Crystal; Symmetry; Case; Theory; Electronic DOS in a window of about ±0.4 eV centered on the Fermi energy [states/eV per atom]
NbPt5Pd2; I4/mmm; neutral Pt-on-Nb antisite, 32-atom cell; r2SCAN; 0.944
ordered Ba0.5Ca0.5Mg2Au3; I4/mmm; -; TPSS; 0.406